DFT results

crystal, space group, system, method, remark, result
TiSi2, "Fddd, no. 70", "vacancy-mediated Au diffusion, on the Si sublattice, in a pair with one Si vacancy, cell setting with a < b < c", r²SCAN, this method missed its lab check, Q at fixed vacancy concentration 0.37 eV
Si(111) whose top-layer Si atoms each carry one F, -, "etch step (*Si)3Si• + HBr(g) → (*Si)3SiBr + H(g) (the dangling bond taking Br from HBr), 1.15 nm^2 surface supercell", HSE06-D3(BJ)//r2SCAN+rVV10, this method missed its lab check on barriers; semilocal DFT tends to lower or remove radicals' barriers, "activation energy E_a, referenced to the adsorbed state 0.69 eV; E_TS relative to the separated reactants 0.36 eV; reverse activation barrier relative to the adsorbed products 0.15 eV; overall activation energy with desorption included, taken as the largest climb from any state to a later one 0.69 eV"
O interstitial in 2:3:1 (In:Ga:Zn) amorphous In-Ga-Zn oxide, -, "at a site where it rests at charge 0 as a peroxide ion, with O bonded to Ga at 2.11 Å, In at 2.20 Å, In at 2.54 Å, and O bonded to Ga at 2.16 Å, In at 2.17 Å, In at 2.48 Å, Fermi level at the conduction band minimum, against ½O2", r²SCAN, "a learned potential made the glass; not checked against measurements, and a related check on crystals missed; one site in one model", formation energy of the defect in the 0 charge state 0.70 eV
MgO, Fm-3m, "Fe on Mg's site, charge +1, 5 unpaired electrons, no free-carrier scattering", r2SCAN + T-matrix and Boltzmann transport, this method missed its lab check on dopants that give free carriers; the defect's scattering is probably a little low; leaves out scattering by the defect's spin or reorientation, "κ_ph (T = 300 K, n_def = 1 × 10¹⁷ cm⁻³) 53.8 W m⁻¹ K⁻¹; 300 K lattice thermal conductivity at a defect density of 1E18 cm-3 53.7 W m⁻¹ K⁻¹; phonon thermal conductivity at room temperature and a defect density of 1 × 10¹⁹ cm⁻³ 52.6 W m⁻¹ K⁻¹; κ_L at room temperature with 1 × 10²⁰ defects/cm³ 45.6 W m⁻¹ K⁻¹; lattice thermal conductivity κ_L (300 K, 1e21 defects/cm³) 27.6 W m⁻¹ K⁻¹"
densified SiO2 glass, -, "reaction Si-O + H2O → Si-OH + H-O of one molecule with one Si-O bond, one bond selected for low E_TS, r = 1.62 Å, CN(attacked Si) = 4 O, CN(leaving O) = 2 Si, θ(Si–O–Si) = 138°", r2SCAN on r2SCAN+rVV10 geometries, the same calculation in r2SCAN+rVV10 missed its lab check on reaction energies; the glass is a bond-switching model, "ΔE_rxn (vs. free molecule + empty glass, negative = favourable) -0.57 eV"
a-HfO2 with an OH site density of 6.7 sites/nm², -, "reaction SiMe3(NMe2) → SiMe3* + NMe2* (with further changes of bonds; SiMe3(NMe2) = (dimethylamino)trimethylsilane), A = 1.19 nm², P = 10 Pa", transition-state theory on rev-vdW-DF2//r2SCAN+rVV10, this method missed its lab check on sticking probabilities; one patch of a glass that a learned potential made; with estimated vibrations, "common logarithm of the forward reaction rate coefficient (per second, from the adsorbed state) at 250 °C -2.3"
RuAl, "Pm-3m, no. 221", "freestanding 1.05 nm (110) film, thickness: 5 atomic layers, adsorbate: H (ordered, top side only), coverage: 7.9 atoms/nm²", RPBE on rescaled r2SCAN geometries, functionals differ widely on its moments, Fermi-level DOS normalized per conductor atom 0.881 states/(eV atom)
gaseous Te(tBu)2, -, name: bis(tert-butyl)tellurium, ωB97X-D3(BJ), -, r(Te-C) (center to ligand) 2.164 angstrom; C-Te-C bond angle 106 deg
additional lithium atom in the amorphous Sc2O3 matrix, -, "charge state +1, E_F at midgap, averaged over the lowest-energy site of each cell", r²SCAN, not checked against measurements; a learned potential made the glass, solution energy referenced to bulk Li -1.97 eV; solution energy referenced to the isolated Li atom -3.55 eV
CH2C(CH2)CCH on Ru/Si-terminated RuSi(110) (CsCl prototype), -, -, RPBE//rev-vdW-DF2, the same calculation in rev-vdW-DF2 missed its lab check, energy of formation from CH4(g) and H2(g) 7.76 eV
"RhF4* -> RhF3* + F* on RhSi(011) with the MnP structure, Si-terminated, in the b < a < c setting", -, -, r2SCAN+rVV10//rev-vdW-DF2, the same calculation in rev-vdW-DF2 missed its lab check; the saddle is mainly another motion than the bond's breaking; further bonds break past the saddle, activation barrier relative to the adsorbed reactant 0.11 eV
InGaZnO4, "P2/m, no. 10", "defect pair of an O interstitial and a Sn substitutional on Ga (O_i–Sn_Ga), Ga/Zn row ordering, q = -1", r²SCAN, "such values missed their lab check, which had only other elements", "mean initial-state Zn 2p binding energy shift of 2 atoms at 2.4 Å from the defect centre, relative to the pristine crystal -0.81 eV; initial-state Zn 2p ΔBE referenced to the defect-free host (1 atom, distance to defect center 3.2 Å, algebraic minimum over 2 nonequivalent sites at that distance) -0.46 eV; initial-state Zn 2p core-level binding energy shift relative to the pristine crystal for an atom 3.2 Å from the defect center (higher value of 2 inequivalent site types at that distance) -0.39 eV; In 3d XPS binding energy shift from the pristine host (initial-state approximation, one atom 3.9 Å away from the defect center) -0.15 eV; Ga 2p XPS binding energy shift from the pristine host (initial-state approximation, one atom 4.0 Å away from the defect center) -0.08 eV"
amorphous In-Zn oxide (In:Zn = 1:5), -, "Zn atom (bonded to 4 O at 1.91 to 2.01 Å) (the lower in coupling of 2 such), defect-free, quenched sample 2", r2SCAN with semicore states, such values missed their lab check; a learned potential made the glass, ⁶⁷Zn quadrupole coupling constant (C_Q) -20.5 MHz
amorphous In2O3, -, "O atom (neighbours In at 2.12 Å (which has 6 O), In at 2.12 Å (5 O), In at 2.19 Å (5 O)), defect-free, quenched sample 1, 1 eV broadening, energy scale calibrated to ZnO's measured peak", LAK with a full core hole on r2SCAN geometries, not checked against measurements; a learned potential made the glass, cross section at the 1st of 3 maxima in the O K-edge NEXAFS spectrum 1.08 Mb; O K-edge absorption cross section at the 2nd of 3 peaks 0.71 Mb; O K-edge absorption cross section at the 3rd of 3 peaks 0.39 Mb
MoO2(C2H4)Br(ads) → MoO2Br(ads) + C2H4(ads) on Mo(110), -, -, harmonic transition-state theory on RPBE//rev-vdW-DF2, -, "base-10 logarithm of the forward reaction rate constant in s⁻¹ at 200 °C 9.5; base-10 logarithm of the forward reaction rate constant in s⁻¹ at 300 °C 10.2; base-10 logarithm of the forward reaction rate constant in s⁻¹ at 400 °C 10.7; log10 k_b (s⁻¹ per site, unit coverages) at 300 °C 6.5"
reactant complex of the gas-phase ligand exchange Ru(MeCp)2 + AlH3 → RuH(MeCp) + AlH2(MeCp), -, 2S+1 = 1, ωB97M-V//ωB97X-D3(BJ), not checked against measurements, enthalpy relative to the separated reactants at 298 K -41.0 kJ/mol
ScSi, Cmcm, "(131) surface, outer planes as cut: Sc/Si/Si/Sc at depths of 0.0/0.3/0.4/0.7 Å, axes: 4.0 × 9.9 × 3.7 Å", RPBE//rev-vdW-DF2, not checked against measurements, surface energy 1.3 J/m2
non-crystalline In–Ga–Zn oxide with [In]:[Ga]:[Zn] = 1:2:1, -, "O atom (neighbours Zn at 2.10 Å (which has 4 O), In at 2.13 Å (6 O), In at 2.17 Å (4 O), In at 2.18 Å (6 O); 3.39 Å from the defect) at an O vacancy (charge +1; the missing O was bonded to 1 In and 2 Zn; nearest metals Zn at 1.8 Å, In at 1.8 Å, Zn at 1.9 Å, Ga at 3.5 Å and Ga at 3.7 Å)", HSE06 on r2SCAN geometries, a learned potential made the glass; this form is never the stable one in HSE06, s-like net spin within the atom's PAW radius 0.008 electrons; on-site p spin magnetisation within the PAW radius 0.055 electrons
"clean Ge(001)-2×1, strained by +1.5% in its plane", -, "reaction SiH3CH3(g) → SiH2CH3* + H* (dissociative adsorption) at the two atoms of one dimer (bare Ge and bare Ge), 2.64 nm² cell", r2SCAN+rVV10, this method missed its lab check on barriers, "E_a (relative to the adsorbed state) 0.58 eV; TS energy vs. separated reactants 0.06 eV; backward reaction barrier 1.68 eV; maximum uphill energy along the reaction pathway, from any state to any later one 0.58 eV"
monoclinic Ga2O3, -, "P substitutional on O (P_O), O site (CN = 3, 2 tetrahedral Ga neighbors), Q = +1, P off-site after relaxation, w/o free-carrier scattering, defect conc. 1E20/cm3", PBEsol (partly with r2SCAN force constants) + T-matrix and Boltzmann transport, the same calculation in r2SCAN missed its lab check on dopants that give free carriers; the defect's scattering is probably a little low, mean phonon scattering rate at 1.5 THz due solely to defect-induced IFC changes 2.8 ns⁻¹; mean phonon scattering rate at 2 THz due solely to defect-induced IFC changes 19 ns⁻¹; mean phonon scattering rate at 3 THz due solely to defect-induced IFC changes 110 ns⁻¹; mean phonon scattering rate at 4 THz due solely to defect-induced IFC changes 110 ns⁻¹; mean phonon scattering rate at 6 THz due solely to defect-induced IFC changes 110 ns⁻¹
gas-phase ion-pair formation e⁻ + HfCpH2 → HfCpH⁺ + H⁻ + e⁻, -, -, CCSD(T)//ωB97X-D3(BJ), not checked against measurements, thermochemical threshold E_th(0 K) 8.64 eV
IrAl, "Pm-3m, no. 221", "freestanding 1.95 nm (100) film, conduction along [011] at 300 K, 13 layers of atoms, each face ending in aluminum", PBEsol on rescaled r2SCAN geometries, not checked against measurements; the relaxation wasn't fully converged, ballistic conductance per unit width for a Fermi level shift of -0.2 eV 9.01 G₀/nm; ballistic conductance per unit width for a Fermi level shift of -0.1 eV 9.37 G₀/nm; ballistic conductance per unit width for a Fermi level shift of +0.1 eV 11.6 G₀/nm; ballistic conductance per unit width for a Fermi level shift of +0.2 eV 13.8 G₀/nm
gas-phase reaction Si(CH2Ph)Cl3 → SiCl3 + CH2Ph, -, -, CCSD(T)//PBE0-D3(BJ), -, ΔH_diss(298 K) of the bond 339.8 kJ/mol
CH adsorbate layer on the Si termination of hexagonal MoSi2(10-11), -, cell cross-section 1.07 nm^2, optB88-vdW//rev-vdW-DF2, not checked against measurements, mean energy of formation per adsorbate from CH4(g) and H2(g) at 0.9 per nm² 1.01 eV; mean energy of formation per adsorbate from CH4(g) and H2(g) at 3.7 per nm² 1.02 eV; mean energy of formation per adsorbate from CH4(g) and H2(g) at 5.6 per nm² 1.07 eV
the reaction Al(CH3)3Cl* + Rh(PF3)2* → Rh(CH3)(PF3)2* + Al(CH3)2Cl* on Al/Rh-terminated RhAl(110), -, -, r2SCAN+rVV10//rev-vdW-DF2, "the same calculation in rev-vdW-DF2 missed its lab check; a pose with a barely broken bond is lower; only an estimate, as no saddle converged; further bonds break past the saddle", barrier height from the separately adsorbed reactants 1.36 eV
the gas-phase protolysis Si(CH3)3(N(CH3)2) + CH3OH → Si(CH3)2(N(CH3)2)(OCH3) + CH4, -, -, PBE0-D3(BJ)//ωB97X-D3(BJ), -, ΔH_r(T = 298 K) -113.6 kJ/mol
isolated neutral Si–Lu diatomic system, -, "lowest state found, referenced to the free atoms", scalar-relativistic Hartree-Fock, not checked against measurements, interaction energy at a separation of 0.6 Å 774.4 eV; interaction energy at a separation of 0.7 Å 453.9 eV; interaction energy at a separation of 0.8 Å 284.7 eV; interaction energy at a separation of 0.9 Å 185.0 eV; interaction energy at a separation of 1 Å 121.7 eV; interaction energy at a separation of 1.1 Å 79.24 eV
a shorted capacitor of wurtzite Al0.67Sc0.33N (0001) between Al(111) electrodes, -, "8 cation planes thick, ordered alloy with zigzag chains of the rarer cation, fcc Al strained to fit the film, abrupt single-domain model, with 1/3 H added for each outermost cation at its top interface, at the bottom electrode", TASK on r2SCAN+rVV10 geometries, the same calculation in r2SCAN+rVV10 missed its lab check; an electrode reconstructed; includes any change in the interface's bonding, switching-induced shift of the electron injection barrier (P away from minus toward the electrode) -0.40 eV
β-Si3N4(0001) terminated with 6.0 NH2/nm² and 6.0 NH/nm², -, "etch step (*N)2Si(OH)2 + HCOOH(g) → (*N)Si(OCHO)(OH)2 + *NH (HCOOH breaking the Si-N back bond; once the site has reacted with 1 H2O; the site also has a dative bond to *NH2), 1.50 nm^2 surface supercell", RPBE//r2SCAN+rVV10, r2SCAN+rVV10 missed its lab check on barriers, "activation energy E_a, referenced to the adsorbed state 3.34 eV; E_TS relative to the separated reactants 3.07 eV; backward reaction barrier 3.50 eV"
Hf2Ag, "I4/mmm, no. 139", r2SCAN-relaxed structure, r2SCAN + Boltzmann transport with a constant relaxation time, this method missed its lab check on Hall coefficients for a constant mean free path, "weak-field ordinary Hall coefficient at 295 K with the magnetic field along the a axis 7.58 ×10⁻¹⁰ m³/C; low-field ordinary Hall coefficient R_H at 295 K for B ∥ c 2.58 ×10⁻¹⁰ m³/C; orientation-averaged normal Hall coefficient at 295 K (low field, negative for n-type conduction) 5.92 ×10⁻¹⁰ m³/C"
Ti3O, "P312, no. 149", r2SCAN-relaxed structure, HSE06 + Boltzmann transport with a constant relaxation time, the same calculation in r2SCAN missed its lab check on Hall coefficients for a constant mean free path; a component's sign depends on the scattering that is assumed, "weak-field ordinary Hall coefficient at 295 K with the magnetic field along the a axis -2.63 ×10⁻¹⁰ m³/C; low-field ordinary Hall coefficient R_H at 295 K for B ∥ c 0.344 ×10⁻¹⁰ m³/C; orientation-averaged normal Hall coefficient at 295 K (low field, negative for n-type conduction) -1.64 ×10⁻¹⁰ m³/C"
non-crystalline Al2O3, -, "one H2 molecule, at the minimum-energy site of one simulation cell, centre 2.56 Å from the closest atom of the guest-free glass, closest contact H···O = 2.28 Å", rev-vdW-DF2 on r2SCAN+rVV10 geometries, not checked against measurements; a learned potential made the glass, energy of solution from the gas phase (negative if energetically favourable) 0.15 eV